DFT results

| Compound | Space group | System | Theory | Work function Φ [eV] |
|---|---|---|---|---|
| La3FeGa3Ge2(10-10) slab | P-62m, No. 189 | 12.3 Å film | DFT-HSE06 | 2.9 |
| Fr2WOCl5(100) slab | I4mm, No. 107 | 10.7 Å film | DFT-HSE06 | 4.6 |